Computed values

Crystal & Symmetry & Case & Functional & Remark & Result \\
\hline
CHfN$_{2}$Zr$_{2}$ & #156 & - & GGA-PBEsol & - & density of states within about 0.4 eV of the Fermi level 0.294 states/eV per atom \\
BaSnGe2 & Cmcm & (001) surface, 7.8 Å film & PET-MAD-S 1.6 (machine-learned potential) & - & surface energy 0.40 J/m2 \\
orthorhombic Sb$_2$AsClBr$_2$ & Pmn2$_1$ & - & HSE06@PBE & doubtful: the cell's symmetry or starting geometry may have kept it from a lower structure & calculated smallest direct gap 0.556 eV \\
SSeZn$_{2}$ & #115 & neutral point defect V$_{Zn}$, (001)-oriented, in-plane biaxial strain of +3%, supercell size 32 atoms & GGA-PBE & - & mean outward shift of the defect site's first shell of neighbours -0.011 Å; largest shift of a host atom 0.097 Å \\
Se$_{4}$SnTi & #10 & two-dimensional (2D) nanosheet, 1L & PBE+D3(BJ) & - & cleavage energy 0.42 J/m2 \\
MgO$_{3}$Sn$_{2}$ & #11 & (010) facet, film 4.0 angstroms in thickness & GGA-PBEsol & doubtful: it includes the strain energy of another functional's geometry & surface energy 0.35 J/m2 \\
Ge$_{2}$PdPt$_{3}$Si$_{2}$ & #6 & - & r2SCAN meta-GGA & - & lattice constant a 5.675 Å; lattice constant b 3.628 Å; lattice constant c 6.111 Å; β of the conventional cell 90.09 ° \\
CdO$_{3}$Zn$_{2}$ & #44 & point defect In$_{Zn}$, 1 out of 10 & r2SCAN meta-GGA & doubtful: it includes the strain energy of another functional's geometry & substitution energy 0.21 eV \\